Simulation summary

isolated W adatom on Ta(110) with 25% Ti in the top layer by transition-state theory on r²SCAN+rVV10 with PBEsol's prefactor (remark: not checked against measurements; the slab's magnetism may be an artefact; the added element's arrangement is assumed) → hopping rate per path in the easiest direction at 25 °C 0.0051 s⁻¹, hopping rate per path in the easiest direction at 100 °C 4.3 s⁻¹, hopping rate per path in the easiest direction at 250 °C 9400 s⁻¹, hopping rate per path in the easiest direction at 400 °C 670000 s⁻¹
a single Ru adatom on Cu(111) with a quarter monolayer of I by transition-state theory on RPBE with r²SCAN+rVV10's prefactor (remark: not checked against measurements; the adatom is metastable, as it's lower once it enters or rearranges the surface; functionals disagree on its spin; the added element's arrangement is assumed; only a scale, as the barrier is under 3 kT) → hopping rate per path in the easiest direction at 250 °C 3.4e+11 s⁻¹
single Cu adatom on Rh(111) covered by one pseudomorphic Co layer by transition-state theory on PBEsol (remark: not checked against measurements; the added element's arrangement is assumed; only a scale, as the barrier is under 3 kT) → hopping rate per path in the easiest direction at 250 °C 2.7e+11 s⁻¹, hopping rate per path in the easiest direction at 400 °C 4.5e+11 s⁻¹
a single O adatom on Au(111) by transition-state theory on PBEsol with r²SCAN+rVV10's prefactor (remark: the same calculation in r2SCAN+rVV10 missed its lab check on barriers) → hopping rate per path in the easiest direction at 25 °C 25000 s⁻¹, hopping rate per path in the easiest direction at 100 °C 1.3e+06 s⁻¹, hopping rate per path in the easiest direction at 250 °C 1.1e+08 s⁻¹, hopping rate per path in the easiest direction at 400 °C 1.3e+09 s⁻¹
a single Co adatom on two layers of pseudomorphic Ru on Pt(111) by transition-state theory on PBEsol with r²SCAN+rVV10's prefactor (remark: not checked against measurements; the added element's arrangement is assumed) → hopping rate per path in the easiest direction at 25 °C 1.5e+06 s⁻¹, hopping rate per path in the easiest direction at 100 °C 2.8e+07 s⁻¹, hopping rate per path in the easiest direction at 250 °C 8.3e+08 s⁻¹, hopping rate per path in the easiest direction at 400 °C 5.4e+09 s⁻¹
Fe/Mo(211) (single adatom) by transition-state theory on r²SCAN+rVV10 (remark: this method missed its lab check on barriers; the slab's magnetism may be an artefact) → hopping rate per path in the easiest direction at 25 °C 12000 s⁻¹, hopping rate per path in the easiest direction at 100 °C 590000 s⁻¹, hopping rate per path in the easiest direction at 250 °C 4.9e+07 s⁻¹, hopping rate per path in the easiest direction at 400 °C 5.7e+08 s⁻¹
Hf/WC(0001) (W-terminated, clean), single adatom by transition-state theory on RPBE with r²SCAN+rVV10's prefactor (remark: the same calculation in r2SCAN+rVV10 missed its lab check on barriers; only a scale, as the barrier is under 3 kT) → hopping rate per path in the easiest direction at 400 °C 8.4e+10 s⁻¹
single Au adatom on Cl-terminated Si(111) (one Cl per surface Si atom) by transition-state theory on PBEsol with r²SCAN+rVV10's prefactor (remark: the same calculation in r2SCAN+rVV10 missed its lab check on barriers; the adatom is metastable, as it's lower once it enters or rearranges the surface) → hopping rate per path in the easiest direction at 25 °C 4.6e+06 s⁻¹, hopping rate per path in the easiest direction at 100 °C 5.2e+07 s⁻¹, hopping rate per path in the easiest direction at 250 °C 8.3e+08 s⁻¹, hopping rate per path in the easiest direction at 400 °C 3.8e+09 s⁻¹